compound & symmetry & case & functional & mean tensile surface stress averaged over directions [N/m] \\
\hline
W$_{3}$TiN$_{4}$ & Pm$\bar{3}$m, No. 221 & (310) surface, outermost layer half a plane of W$_{2}$N$_{2}$, subsurface TiWN$_{2}$ & r²SCAN & 6.1 \\
Ge$_{3}$Se$_{2}$S & C2/m, No. 12 & (001) surface, outermost layer 2 Ge, subsurface SeS$_{2}$ and, on the other side, outermost layer Ge, subsurface 3 Se & r²SCAN & 0.4 \\
Cu$_{3}$PO$_{4}$ & I$\bar{4}$2m, No. 121 & (101) surface, outermost layer half a plane of Cu, subsurface O & r²SCAN & -1.2 \\
BeB$_{12}$C$_{2}$ & R$\bar{3}$m, No. 166 & (10$\bar{1}$4) surface, outermost layer 3 B, subsurface 3 B and C and, on the other side, outermost layer Be, subsurface 3 B & r²SCAN & 0.2 \\
BiRbCs$_{2}$F$_{6}$ & Fm$\bar{3}$m, No. 225 & (100) surface, outermost layer RbBiF$_{4}$, subsurface F and, on the other side, outermost layer F, subsurface 2 Cs & r²SCAN & 0.5 \\
Fe$_{2}$Sr$_{3}$O$_{5}$ & Cmmm, No. 65 & (110) surface, outermost layer half a plane of Sr, subsurface O, Sr and O and, on the other side, outermost layer half a plane of Sr, subsurface O & r²SCAN+U & 1.4 \\
Fe$_{3}$LaBa$_{2}$O$_{9}$ & P$\bar{3}$m1, No. 164 & (01$\bar{1}$2) surface, outermost layer half a plane of O, subsurface BaFeO & r²SCAN & 1.3 \\